Crystal, System, Method, Remark, Spin-up specific resistance [fΩ m²], Specific resistance for spin-down electrons [fΩ m²]
Co-doped Σ3 (111)[1-10] coherent twin grain boundary of fcc Ir, "sitting substitutionally on Ir positions, solute excess counted as 3.12 solute atoms per nm²", r2SCAN + Landauer transport, this method missed its lab check on pure metals' clean boundaries; what a magnetic solute adds depends strongly on the functional; may not be converged, 0.601, 0.398